DFT results

Compound  Space group  Method  Result
Rb4SnPb3Br12  I4/m  HSE06 hybrid DFT  density 4.294 g/cm³; mean distance to the nearest neighbour 3.103 Å; lattice constant a 11.49 Å; lattice constant c 11.95 Å; mean distance from the Rb site to its 8 nearest neighbours 3.836 Å
Ru<sub>9</sub>Pt  P-6m2  optB88-vdW  density of states within about 0.2 eV of the Fermi level 0.874 states/eV per atom